First-principles data

| Compound | Symmetry | System | Method | Remark | Formation energy E_f [eV] |
|---|---|---|---|---|---|
| CaMo2Ge2C | #123 | neutral Ca-on-Mo antisite defect (Ca_Mo), 24-atom cell, from the pure elements | N12 | doubtful: it includes the strain energy of another functional's geometry | 2.01 |
| Hg7Se2Te5 | #8 | neutral Hg-on-Te antisite defect (Hg_Te) (site 4 of 5), 42-atom cell, from the pure elements | DFT-LDA | doubtful: it includes the strain energy of another functional's geometry | 2.90 |
| ZrSi3O8 | #65 | neutral Si-site vacancy (V_Si) (site 2 of 2), 24-atom cell, from the pure elements | MACE-MPA-0 (machine-learned potential) | - | 11.12 |
| Cs2Pt3Te4 | #69 | neutral Cs-site vacancy (V_Cs), 36-atom cell, from the pure elements | r2SCAN+D3(BJ)-ATM | doubtful: it includes the strain energy of another functional's geometry | 2.78 |
| LaAl2Si2 | #164 | neutral Al-on-Si antisite defect (Al_Si), 45-atom cell, from the pure elements | GGA-PBEsol | - | 0.94 |
| BaCuZn2 | #166 | neutral Cu interstitial (Cu_i), 32-atom cell, from the pure elements | MACE-MPA-0 (machine-learned potential) | - | 0.39 |
| Zr3Pd5 | P4/mmm | neutral Zr-on-Pd antisite (site 2 of 3), 32-atom cell, Zr-rich | r²SCAN | - | 1.17 |
| InGa6P3Sb4 | #8 | neutral In interstitial (In_i), 42-atom cell, from the pure elements | optPBE-vdW | doubtful: it includes the strain energy of another functional's geometry | 1.93 |
| Sc4RuAg3 | #123 | neutral Ag-site vacancy (V_Ag) (next to 5 Ag, 1 Ru and 8 Sc), 32-atom cell, from the pure elements | SevenNet-0 (machine-learned potential) | - | 1.06 |
| Hf3Zr3C4N2 | #164 | neutral Hf-site vacancy (V_Hf) (next to 6 C), 36-atom cell, from the pure elements | GGA-PBEsol | - | 8.67 |
| V5Co | #65 | neutral vanadium-site vacancy (v_V) (next to 4 Co and 4 V), 36-atom cell, Co-rich | BEEF-vdW | doubtful: it includes the strain energy of another functional's geometry | 2.38 |
| Ti5InBi2 | C2/c | neutral In-on-Bi antisite, 32-atom cell, from the pure elements | r²SCAN | - | 0.18 |
| MgNi2IrO6 | #146 | neutral Ni-on-Ir antisite defect (Ni_Ir), 40-atom cell, from the pure elements | r²SCAN | doubtful | 0.20 |
| CaPt3B | Pm | neutral B interstitial, 30-atom cell, from the pure elements | PET-MAD-S 1.6 (machine-learned potential) | - | 0.83 |
| Ga7P6As | #160 | neutral P-on-Ga antisite defect (P_Ga) (site 2 of 7), 42-atom cell, from the pure elements | r2SCAN+SOC | doubtful: it includes the strain energy of another functional's geometry | 3.23 |
| BaIrGa2 | #194 | neutral Ir interstitial (Ir_i), 32-atom cell, from the pure elements | r²SCAN | doubtful | 1.24 |
| InGa4AsSb4 | Cm | neutral As interstitial, 30-atom cell, from the pure elements | r²SCAN | - | 2.84 |
| Ag5ZnIn | #123 | neutral Zn-site vacancy (V_Zn), 28-atom cell, from the pure elements | GGA-PBEsol | - | 0.76 |
| WMo3S6Se2 | #44 | neutral H at an interstitial site (H_i), 24-atom cell, from the pure elements | rVV10 | - | 1.30 |
| Sr2Zn7In | #115 | neutral Zn-site vacancy (V_Zn) (site 1 of 5), 30-atom cell, from the pure elements | r²SCAN | - | 0.99 |
| Hf2ZrFe4Ge4 | #12 | neutral Hf-on-Ge antisite defect (Hf_Ge) (6-fold site), 33-atom cell, from the pure elements | r²SCAN | doubtful: the cells may differ in a second way, such as a distortion that only some of them made, so their differences needn't come from the stated change | 2.21 |
| Ta3Ge2 | P4/mbm | neutral C interstitial, 30-atom cell, Ge-rich | r²SCAN | - | 0.73 |
| Cd2OS | #36 | neutral Cd-site vacancy (V_Cd) (4-fold site), 32-atom cell, from the pure elements | PBEsol+D3(BJ) | doubtful: it includes the strain energy of another functional's geometry | 4.11 |
| HfAg3S4 | P-43m | neutral Ag-on-Hf antisite, 32-atom cell, from the pure elements | GGA-PBEsol | - | 6.43 |